Calculated properties

formula & system & theory & remark & Hirshfeld spin moment of Pd [Bohr magnetons] & spin moment of the whole cell (N↑ − N↓) [Bohr magnetons] \\
\hline
single Pd atom on freestanding 1T-HfS$_2$ monolayer with two S vacancies at nearest sites on opposite faces & at the energy maximum along the penetration reaction coordinate & r2SCAN+rVV10 & the spin state depends on the k-mesh & 0.00 & 0 \\